{"compound": "fcc Pt (111) grown on trigonal Ag2BaS2 (0001)", "method": "r2SCAN+rVV10", "d_min (film–substrate) [Å]": 2.38, "interface dipole Δ [eV]": 1.13}
{"compound": "F-43m AlAs(110) on Pnma ScAlO3(100)", "method": "r2SCAN+rVV10 with HSE06 band edges", "valence band discontinuity ΔEv (positive if higher in AlAs) [eV]": 3.03, "conduction band discontinuity ΔEc (positive if higher in AlAs) [eV]": -1.53}
{"compound": "BiOCl/W0.75Mo0.25S2 vdW heterojunction", "method": "HSE06 with r2SCAN's spin-orbit shift", "calculated band gap of W0.75Mo0.25S2 [eV]": 2.05, "calculated band gap of BiOCl [eV]": 3.51}
{"compound": "chalcopyrite MgGeAs2 (100) grown on orthorhombic AlInN2 (100) [wurtzite (11-20)]", "method": "r2SCAN+rVV10", "work of separation [J m-2]": 1.61, "d_min (film–substrate) [Å]": 1.93, "interface dipole Δ [eV]": 1.46}
{"compound": "tetragonal Pb2ZrTiO6 (100) [perovskite (110)] grown on cubic PbTe (110)", "method": "r2SCAN+rVV10", "work of separation [J m-2]": 0.631, "d_min (film–substrate) [Å]": 2.31, "interface dipole Δ [eV]": -0.957}
{"compound": "tetragonal Ga2Te5 (101) grown on tetragonal AgGaS2 (110)", "method": "r2SCAN+rVV10", "work of separation [J m-2]": 0.838, "d_min (film–substrate) [Å]": 2.29, "interface dipole Δ [eV]": -0.401}
{"compound": "trigonal CaMg2Bi2 (10-11) with an orthorhombic BaSiO3 (001) overlayer", "method": "r2SCAN+rVV10 with HSE06 band edges", "valence band discontinuity ΔEv (positive if higher in BaSiO3) [eV]": -5.31, "conduction band discontinuity ΔEc (positive if higher in BaSiO3) [eV]": 0.576}
{"compound": "In2AsP (110)/La interface", "method": "r2SCAN meta-GGA", "areal energy density of the interface [J m-2]": -3.69}
{"compound": "P63/mmc Zn(0001) on R-3m KSmS2(10-14)", "method": "r2SCAN+rVV10 with HSE06 band edges", "remark": "this method failed a lab check: a barrier's change between two metals on one substrate; 4f levels left out", "Schottky barrier Φn [eV]": 0.790, "Schottky barrier Φp [eV]": 2.30}
{"compound": "orthorhombic Bi2TeO6 (010) with a triclinic HfZrO4 (001) [baddeleyite (001)] overlayer", "method": "r2SCAN+rVV10 with HSE06 band edges", "valence band discontinuity ΔEv (positive if higher in HfZrO4) [eV]": -0.434, "conduction band discontinuity ΔEc (positive if higher in HfZrO4) [eV]": 1.97}
{"compound": "cubic LaZn (110) grown on rhombohedral Bi2Te3 (0001)", "method": "r2SCAN+rVV10", "d_min (film–substrate) [Å]": 2.75, "interface dipole Δ [eV]": -1.17}
{"compound": "cubic CoAl (100) grown on cubic BaO (100), coincidence cell 2", "method": "r2SCAN+rVV10", "remark": "this method failed a lab check: work of separation", "work of separation [J m-2]": 1.88}
{"compound": "rhombohedral LaAlO3 (01-12) grown on cubic C (100)", "method": "r2SCAN+rVV10", "d_min (film–substrate) [Å]": 1.25}
{"compound": "P4/mbm Nb3B2(100) on C2/c Y2SiO5(10-1), fit 2", "method": "r2SCAN+rVV10", "remark": "this method failed a lab check: work of separation", "work of separation [J m-2]": 1.86}
{"compound": "orthorhombic Ru5Si3 (010) grown on rhombohedral LaAlO3 (01-12)", "method": "r2SCAN+rVV10", "d_min (film–substrate) [Å]": 2.00}
{"compound": "cubic SiGe (110) grown on rhombohedral CaPdF6 (01-12)", "method": "r2SCAN+rVV10", "work of separation [J m-2]": 3.29, "d_min (film–substrate) [Å]": 1.62, "interface dipole Δ [eV]": -1.36}
{"compound": "HfRu on amorphous SiO2", "method": "r2SCAN with HSE06 band edges", "remark": "a learned potential made the glass; doubtful", "Schottky barrier Φp [eV]": 5.42}
{"compound": "tetragonal AgInS2 (101) with a B1 NaI (110) overlayer", "method": "r2SCAN+rVV10 with HSE06 band edges", "valence band discontinuity ΔEv (positive if higher in NaI) [eV]": -0.892, "conduction band discontinuity ΔEc (positive if higher in NaI) [eV]": 2.12}
{"compound": "cubic SrSe (100) with a tetragonal SnO (001) overlayer", "method": "r2SCAN+rVV10 with HSE06 band edges", "valence band discontinuity ΔEv (positive if higher in SnO) [eV]": 0.835, "conduction band discontinuity ΔEc (positive if higher in SnO) [eV]": -1.86}
{"compound": "L-Mg2NF (001) grown on cubic Ge (100)", "method": "r2SCAN+rVV10", "d_min (film–substrate) [Å]": 2.31, "interface dipole Δ [eV]": -2.97}
{"compound": "Pm-3m ScPt(110) on Fm-3m KH(100), fit 2", "method": "r2SCAN+rVV10", "d_min (film–substrate) [Å]": 2.07, "interface dipole Δ [eV]": 2.84}
{"compound": "orthorhombic SrV2O6 (100) grown on tetragonal SrS2 (100)", "method": "r2SCAN+rVV10", "work of separation [J m-2]": 0.531, "d_min (film–substrate) [Å]": 2.53, "interface dipole Δ [eV]": 1.53}
{"compound": "rhombohedral In6WO12 (0001) grown on hexagonal MoTe2 (0001)", "method": "r2SCAN+rVV10", "work of separation [J m-2]": 0.436, "d_min (film–substrate) [Å]": 3.16, "interface dipole Δ [eV]": 0.474}
{"compound": "TiSi2-type RuAl2 (111) with a tetragonal TmOI (001) overlayer, coincidence cell 2", "method": "r2SCAN+rVV10 with HSE06 band edges", "remark": "4f levels left out", "valence band discontinuity ΔEv (positive if higher in TmOI) [eV]": -3.31, "conduction band discontinuity ΔEc (positive if higher in TmOI) [eV]": 0.113}
{"compound": "fcc Pt (111) grown on L12 ThRh3 (111)", "method": "r2SCAN+rVV10", "work of separation [J m-2]": 4.04, "d_min (film–substrate) [Å]": 2.57, "junction contact potential [eV]": 1.91}
{"compound": "NiAs-type RhTe (10-10) grown on fcc Cu (110), coincidence cell 3", "method": "r2SCAN+rVV10", "work of separation [J m-2]": 1.92, "d_min (film–substrate) [Å]": 2.45, "junction contact potential [eV]": 0.270}
{"compound": "tetragonal CuInS2 (110) grown on cubic SrTiO3 (110)", "method": "r2SCAN+rVV10", "work of separation [J m-2]": 1.14, "d_min (film–substrate) [Å]": 2.23, "interface dipole Δ [eV]": 0.895}
{"compound": "rhombohedral PdCoO2 (0001) grown on α-SnWO4 (100), coincidence cell 2", "method": "r2SCAN+rVV10", "remark": "this method failed a lab check: work of separation", "work of separation [J m-2]": 2.10}
{"compound": "cubic TbNiSb (110) with a monoclinic Ga2Se3 (010) overlayer", "method": "r2SCAN+rVV10 with HSE06 band edges", "remark": "4f levels left out", "valence band discontinuity ΔEv (positive if higher in Ga2Se3) [eV]": -1.06, "conduction band discontinuity ΔEc (positive if higher in Ga2Se3) [eV]": 0.547}
{"compound": "fcc Pt (110)/tetragonal Ag2BaGeS4 (100) contact", "method": "r2SCAN+rVV10 with HSE06 band edges", "remark": "this method failed a lab check: a barrier's change between two metals on one substrate", "Schottky barrier Φn [eV]": 1.27, "Schottky barrier Φp [eV]": 0.360}
{"compound": "OsTi on amorphous Al2O3", "method": "r2SCAN meta-GGA", "remark": "a learned potential made the glass; this method failed a lab check: effective work function on HfO₂", "gate electrode EWF [eV]": 3.88}
{"compound": "tetragonal InGaAs2 (100) [zincblende (110)] grown on cubic FeSi (100)", "method": "r2SCAN+rVV10", "work of separation [J m-2]": 1.85, "d_min (film–substrate) [Å]": 2.28, "interface dipole Δ [eV]": -0.251}